DFT results

Sc₃AsTe₂ (010) [C2/c] (slab thickness = 6.0 Å) was studied in HSE06, where its density of states N(E) averaged over approximately E_F ± 0.2 eV equals 0.351 states/eV per atom.
intermetallic BaTiBi₃ (101̄0) [P6₃/mmc] (slab thickness = 6.5 Å) was studied in BEEF-vdW, where its density of states N(E) averaged over approximately E_F ± 0.2 eV equals 0.987 states/eV per atom.
Within HISS, the nickel indium carbide Ni₆In₂C [Fm3̄m] is found to have a density of states N(E) averaged over approximately E_F ± 0.2 eV of 0.411 states/eV per atom.
A film, in (010) orientation, of intermetallic MgSc₃Zn (~10 Å thick ({001} of the parent tetragonal lattice), outermost Sc replaced by Lu) was studied in r²SCAN-L, where its density of states N(E) averaged over approximately E_F ± 0.2 eV equals 0.917 states/eV per atom.
Within r²SCAN+SOC, the (0001) surface of Au2Ag3 [R-3m] (11.8 Å film) is found to have a density of states N(E) averaged over approximately E_F ± 0.2 eV of 0.275 states/eV per atom.
intermetallic LaPtAuGa₂ [P4/nmm] was studied in OFR2 (remark: doubtful), where its density of states N(E) averaged over approximately E_F ± 0.2 eV equals 0.540 states/eV per atom.
Within MVS, intermetallic CoCuAl₂ (110) [Fm3̄m] (slab thickness = 10.2 Å) is found to have a density of states N(E) averaged over approximately E_F ± 0.2 eV of 0.581 states/eV per atom.
Within HISS, the (001) facet of hafnium zirconium cobalt arsenide HfZrCoAs [P2₁/m] (slab thickness = 14.0 Å) is found to have a density of states N(E) averaged over approximately E_F ± 0.2 eV of 0.391 states/eV per atom.